Crystal & Space group & Case & Theory & Remark & Result & expt. \\
\hline
HfMoN₂ & P3̄m1, trigonal & - & LDA & - & density of states within about 0.4 eV of the Fermi energy 0.345 states/eV per atom & - \\
orthorhombic perovskite KNbO₃ & - & - & PBE & - & lattice constant a 3.983 Å; lattice parameter b 5.789 Å; lattice parameter c 5.824 Å; crystal density 4.451 g/cm^3; mean nearest-neighbor separation 2.076 Å; avg. distance from Nb to its 6 NNs 2.041 Å & a = 4.007 Å (perovskite, on the paper's own axes), density 4.621 g/cm³ (orthorhombic, single crystal) \\
C & - & two-dimensional (2D) nanosheet & HSE03 & doubtful & electron work function 4.3 eV & - \\
zinc-blende SiGe & F4̄3m, cubic & - & MACE-MPA-0 (machine-learned potential) & - & average volume per atom 22 Å³/atom & - \\
MgGeAsP & I2₁2₁2₁, orthorhombic & superlattice with a 1 + 1 repeat & r2SCAN & - & reciprocal of the direction-averaged inverse hole effective mass 0.248 m0 & - \\
Rb₂SnCdI₆ & P4/m, tetragonal & - & PBE & - & reciprocal of the direction-averaged inverse hole effective mass 0.318 m0 & - \\
NbTe₄ & P4/mcc, tetragonal & - & rSCAN & doubtful: it includes the strain energy of another functional's geometry & formation energy from the elements -0.4 eV atom⁻¹ & - \\
In₃AlP₄ & Cm, monoclinic & - & revPBE & - & CBM effective mass 0.09 m0 & - \\
MnFe₂Co & P6̄m2, hexagonal & - & PBE & doubtful & calculated bandgap energy 0.0 eV & - \\
ZrS2 & - & sheet, two layers, turned 180°, S over a deeper S & PBE+D3(BJ) & - & lattice constant a 3.643 Å; mean nearest-neighbor separation 2.560 Å; height difference Δz between the highest and lowest atoms 8.743 Å; spacing d between monolayer centers in the bilayer 5.822 Å & - \\
Re₂SSeTe₂ & P3m1, trigonal & - & rev-vdW-DF2 & - & formation energy from the elements 0.0 eV atom⁻¹ & - \\
HfNbCN & R3m, rhombohedral & - & RPBE & doubtful: it includes the strain energy of another functional's geometry & formation energy from the elements -1.0 eV atom⁻¹ & - \\
PtTe2 & - & sheet, two layers, parallel, Te over Te & LDA & - & valence band maximum below the vacuum level 4.7 eV & - \\
Co₂Ni₂CuPd & P3m1, trigonal & superlattice with a 1 + 1 repeat & r2SCAN & doubtful: it includes the strain energy of another functional's geometry & formation energy from the elements 0.1 eV atom⁻¹ & - \\
Cd₂SeTe & P4̄m2, tetragonal & - & mBJ & - & calculated bandgap energy 1.7 eV & - \\
Co₃Ag & P6₃/mmc, hexagonal & - & r2SCAN & - & maximum atom-resolved spin moment 2.021 μB & - \\
ZnIn₂S₄ & - & two-dimensional (2D) nanosheet & PBEsol & doubtful: it includes the strain energy of another functional's geometry & formation energy from the elements -0.6 eV atom⁻¹ & - \\
HfGeSi₂O₈ & Pmm2, orthorhombic & superlattice with a 2 + 2 repeat & PBEsol & - & reciprocal of the direction-averaged inverse hole effective mass 1.562 m0 & - \\
WAlB & Cmcm, orthorhombic & - & r2SCAN & - & formation energy from the elements -0.3 eV atom⁻¹ & - \\
CaCl₂ & - & two-dimensional (2D) nanosheet, parallel-stacked bilayer, Cl on top of Cl & PBEsol+D3(BJ) & - & electron affinity χ 2.5 eV & - \\
Pb₂HfZrO₆ & P4mm, tetragonal & superlattice with a 1 + 1 repeat & LDA & - & reciprocal of the direction-averaged inverse hole effective mass 0.571 m0 & - \\
Mn2Pt3Ni3 & Pmmm & - & PBEsol & - & net magnetization 1.1 Bohr magnetons per atom & - \\
PtSe₂ & - & two-dimensional (2D) nanosheet, parallel bilayer, Se-on-Pt stacking & PW91 & - & calculated min. direct gap 1.084 eV & - \\
Ti₂Ni₂SiGe & R3m, rhombohedral & superlattice with a 1 + 1 repeat & GW (G0W0 from PBE) & - & calculated bandgap energy 1.0 eV & - \\
Bi2Se3 & - & sheet, two layers, turned 180°, Se over Se & PBE+D4 & - & calculated bandgap energy 0.7 eV & - \\
EuCd2Sb2 & P-3m1 & - & PBE & - & formation energy from the elements -0.5 eV atom⁻¹ & - \\
PbBr₂ & - & two-dimensional (2D) nanosheet, parallel bilayer, Br-on-Pb stacking & optB88-vdW & - & electron affinity χ 4.4 eV & - \\
InGaTe₂ & - & two-dimensional (2D) nanosheet, double layer, interlayer rotation 180°, Te–Te eclipsed across the interface & PBE+D3(BJ) & - & calculated bandgap energy 1.1 eV & - \\
antiperovskite Ti3InC & Pm-3m & - & PET-OMAD-S (machine-learned potential) & - & average volume per atom 15 Å³/atom & - \\
HfSnS₃Se & P3m1, trigonal & - & PBE+D3(BJ) & - & crystal density 5.707 g/cm^3; mean nearest-neighbor separation 2.580 Å; lattice constant a 3.663 Å; lattice parameter c 11.83 Å; avg. distance from Hf to its 6 NNs 2.602 Å & - \\
SrBaHfZrO₆ & P4/mmm, tetragonal & superlattice with a 2 + 2 repeat & MACE-MPA-0 (machine-learned potential) & - & formation energy from the elements -3.4 eV atom⁻¹ & - \\
RuFe₂ & Fmmm, orthorhombic & - & revTPSS & - & density of states within about 0.4 eV of the Fermi energy 1.020 states/eV per atom; spin polarisation in the vicinity of the Fermi level 10.11 %; maximum atom-resolved spin moment 2.610 μB & - \\